Calculated properties

revTPSS run on stannite CZGS finished: calculated widest band gap in the vicinity of the Fermi level = 0.568 eV, calculated energy gap between occupied and unoccupied states = 0.568 eV; vs measured: band gap 2.25 eV (stannite, 300 K, direct)
r2SCAN+D3(BJ) run on monoclinic PdPt5S12 [No. 12] finished: heat of formation = -0.47 eV atom⁻¹
MS-B86bl run on inverse perovskite InSc3N, Li on the In site (Li_In), 1 of 8 replaced finished: density of states within about 0.4 eV of the Fermi energy = 0.474 states/eV per atom
r2SCAN run on trigonal Mo3CrC2N2 [No. 156], (11-20) facet, slab thickness = 4.2 Å finished: workfunction = 4.17 eV
LDA run on Ge2SSe [Pmn21] (remark: doubtful: it includes the strain energy of another functional's geometry) finished: heat of formation = -0.28 eV atom⁻¹
r2SCAN run on tetragonal Al4Ti2Y [No. 139], (100) facet, slab thickness = 6.8 Å finished: density of states within about 0.2 eV of the Fermi energy = 1.050 states/eV per atom
LDA run on tetragonal La2MgGe2 [No. 127], neutral vacant Mg site (Vac_Mg), 30-atom cell, chemical potentials of the pure elements (remark: doubtful: it includes the strain energy of another functional's geometry) finished: defect formation energy = 1.88 eV
r2SCAN+SOC run on LaRu2GeSi [I4mm], (100) surface, 6.3 Å film finished: density of states within about 0.2 eV of the Fermi energy = 0.677 states/eV per atom
r2SCAN+D3(BJ) run on SnSSe [P63mc], In substituting for Sn, 1 in 8 finished: lattice parameter a = 3.729 Å, cell length c = 12.23 Å, mean distance between the dopant and its 6 nearest neighbours = 2.685 Å, lattice volume change on a per-atom basis = -0.066 %
r2SCAN run on triclinic Ga9In2Zn10Cu3La6 [No. 1], middle dopant–dopant configuration finished: d_min(In–In) = 4.477 Å
r2SCAN+rVV10+SOC run on orthorhombic TlCs2Sb [No. 44], (010) facet, slab thickness = 9.4 Å (remark: doubtful: it includes the strain energy of another functional's geometry) finished: γ_surf = 0.34 J/m2
PBEsol run on hexagonal InPdBa [No. 189], (10-10) facet, slab thickness = 20.1 Å finished: calculated energy band gap = 0.00 eV
MS-PBEl run on tetragonal Y3Si2 [No. 127] finished: density of states within about 0.4 eV of the Fermi energy = 0.755 states/eV per atom
MACE-MPA-0 (machine-learned potential) run on trigonal ordered InP0.625As0.375 [No. 156], neutral interstitial In (In_i), 48-atom cell, chemical potentials of the pure elements finished: defect formation energy = 2.03 eV
PBEsol run on monoclinic Cd2K2STeSe [No. 8] finished: volume = 30.8 Å³/atom
HISS run on tetragonal Sr2Sb2Te [No. 139], (101) facet, slab thickness = 4.2 Å (remark: doubtful: it includes the strain energy of another functional's geometry) finished: γ_surf = 0.33 J/m2